Simulation summary

* trigonal MnPtSe₂ in P3̄m1, No. 164: LDA (VWN) DOS within ~0.4 eV of E_F 0.697 states/eV per atom, maximum local spin moment 3.599 μ_B
* monoclinic AgAuMg₅Zn₅ in Pm, No. 6, under biaxial strain of -1.5% in the (010) plane, other dimensions fixed: PBE+D4 (remark: doubtful: the average over energy may be far from the value at the Fermi level itself, and can even change the other way) DOS within ~0.4 eV of E_F 0.319 states/eV per atom
* trigonal C₂Nb₂TaW in P3m1, No. 156, (0001) in-plane biaxial strain of -1%: GGA-PBE DOS within ~0.4 eV of E_F 0.388 states/eV per atom, elastic strain energy 4.518 meV atom⁻¹, mean in-plane stress σ_∥ (positive = tensile) -5.275 GPa
* HfZr7N8 in C2/m, -2.25% biaxial strain in the (001) plane: r²SCAN DOS within ~0.4 eV of E_F 0.300 states/eV per atom, elastic strain energy 18.50 meV atom⁻¹, mean in-plane stress σ_∥ (positive = tensile) -11.32 GPa
* hexagonal AlC₄SiW₆ in P6̄m2, No. 187, -2% axial strain in the [11̄00] direction: r²SCAN DOS within ~0.4 eV of E_F 0.602 states/eV per atom
* monoclinic InSn₂ in P2, No. 3: PBE+D3 (remark: doubtful) DOS within ~0.4 eV of E_F 0.553 states/eV per atom
* In3B5Sb8 in P3m1: DFT-LDA DOS within ~0.4 eV of E_F 0.376 states/eV per atom
* orthorhombic O₅V₂ in Pmm2, No. 25, with the lattice vectors of Ta₂O₅: GGA-PBEsol DOS within ~0.4 eV of E_F 0.228 states/eV per atom
* HfNbO4 in P21/c: GGA-PBE (remark: doubtful) DOS within ~0.4 eV of E_F 0.532 states/eV per atom
* W2TaReS8 in P-6m2: PBE+D3(BJ) DOS within ~0.4 eV of E_F 0.368 states/eV per atom, spin polarization P close to the Fermi level 11.95 %
* Ta2NbMoCo8 in P3m1, -1.6% uniaxial strain along [0001]: GGA-PBE DOS within ~0.4 eV of E_F 1.453 states/eV per atom, spin polarization P close to the Fermi level -11.17 %, maximum local spin moment 1.168 μ_B, elastic strain energy 3.180 meV atom⁻¹, uniaxial normal stress (compression negative) -5.179 GPa
* Fe6Co5Ni in Pmmm: GGA-PBEsol DOS within ~0.4 eV of E_F 0.901 states/eV per atom, spin polarization P close to the Fermi level -63.68 %, maximum local spin moment 2.708 μ_B
* tetragonal As₂FeRbZr in I4̄m2, No. 119, spin-polarized, FM: GGA-PBE DOS within ~0.4 eV of E_F 0.497 states/eV per atom, spin polarization P close to the Fermi level -88.88 %, maximum local spin moment 2.958 μ_B
* rhombohedral In in R3̄m, No. 166: TPSS DOS within ~0.4 eV of E_F 0.421 states/eV per atom
* monoclinic GaInSeTe in Cm, No. 8, under biaxial strain of -1.5% in the (100) plane, other dimensions fixed: GGA-PBEsol DOS within ~0.4 eV of E_F 0.397 states/eV per atom, elastic strain energy 5.116 meV atom⁻¹, mean in-plane stress σ_∥ (positive = tensile) -2.191 GPa
* orthorhombic Mo₂S₈WZr in Pmm2, No. 25, +2% axial strain in the [100] direction: GGA-PBEsol (remark: doubtful: the average over energy may be far from the value at the Fermi level itself, and can even change the other way) DOS within ~0.4 eV of E_F 0.312 states/eV per atom
* monoclinic NbS₃Se₅W₃ in Cm, No. 8, -1% axial strain in the [001] direction: GFN1-xTB (tight binding) DOS within ~0.4 eV of E_F 0.304 states/eV per atom, elastic strain energy 0.862 meV atom⁻¹, uniaxial normal stress (compression negative) -1.597 GPa
* Ta5TiC6 in C2/m, -2.4% biaxial strain in the (001) plane: GGA-PBEsol DOS within ~0.4 eV of E_F 0.301 states/eV per atom, elastic strain energy 27.39 meV atom⁻¹, mean in-plane stress σ_∥ (positive = tensile) -17.43 GPa
* orthorhombic Al₆Co₂RhRu₃ in Cmmm, No. 65, (001) in-plane biaxial strain of -0.8%: r²SCAN DOS within ~0.4 eV of E_F 0.497 states/eV per atom, elastic strain energy 2.293 meV atom⁻¹, mean in-plane stress σ_∥ (positive = tensile) -3.520 GPa
* trigonal In₉La₂Mg in P3̄m1, No. 164, (0001) in-plane biaxial strain of -3%: r2SCAN+rVV10 DOS within ~0.4 eV of E_F 0.423 states/eV per atom
* tetragonal O₂V in I4₁/amd, No. 141: GGA-PBEsol DOS within ~0.4 eV of E_F 0.629 states/eV per atom, spin polarization P close to the Fermi level 90.71 %, maximum local spin moment 1.048 μ_B, ΔE relative to Pnma 9.55 meV atom⁻¹
* orthorhombic GeMoSi₇W₃ in Amm2, No. 38, (010) in-plane biaxial strain of +1.5%: GGA-PBE DOS within ~0.4 eV of E_F 0.177 states/eV per atom, elastic strain energy 8.919 meV atom⁻¹, mean in-plane stress σ_∥ (positive = tensile) 6.716 GPa
* rhombohedral CeC₃O₆H₃ in R3m, No. 160: r²SCAN (remark: doubtful) DOS within ~0.4 eV of E_F 0.221 states/eV per atom
* RhCo6Ni5 in P3m1, +1.6% uniaxial strain along [0001], other dimensions held: GGA-PBE DOS within ~0.4 eV of E_F 1.189 states/eV per atom, spin polarization P close to the Fermi level -60.33 %, maximum local spin moment 1.775 μ_B, elastic strain energy 3.393 meV atom⁻¹, uniaxial normal stress (compression negative) 5.751 GPa